Simulation summary

With r2SCAN+U, we obtain for SnCrF4 (C2/c) a rms displacement along one axis at 0 K (Cr) of 0.046 Å, a rms displacement along one axis at 0 K (Sn) of 0.043 Å and a rms displacement along one axis at 0 K (F) of 0.069 Å.
With r2SCAN and r2SCAN+rVV10, we obtain for plumboselite (Pb3O5Se) (remark: signs depend on the cell's orientation) a Pockels coefficient (r33) of -3.03 pm/V, a Pockels coefficient (r23) of -1.94 pm/V, a Pockels coefficient (r42) of -0.66 pm/V, a Pockels coefficient (r13) of 0.49 pm/V and a Pockels coefficient (r51) of 0.29 pm/V.
With r2SCAN + SOC, we obtain for p-type conduction in RbSH (P21/m) a highest power factor over relaxation time (300 K) of 8.8 ×10¹⁰ W/(m K² s), a highest power factor over relaxation time (600 K) of 21 ×10¹⁰ W/(m K² s) and a highest power factor over relaxation time (900 K) of 29 ×10¹⁰ W/(m K² s).
Calculations on GeS (P63mc) (for T = 600 K) with r2SCAN+rVV10 yield a frequency below which heat is carried in 100 nm grains (50%) of 72 cm-1 and a frequency below which heat is carried in 100 nm grains (90%) of 116 cm-1.